Computed values

Calculations on the reaction GeCl4(g) → GeCl3* + Cl* (dissociative adsorption) at two neighbouring top atoms (bare Si and bare Si) on otherwise hydrogen-terminated Si(111) surface (1.15 nm² supercell) with RPBE//r2SCAN+rVV10 (remark: not checked against measurements) yield a binding energy before reaction (negative if bound) of 0.22 eV and a reaction energy relative to the separated reactants of -2.28 eV.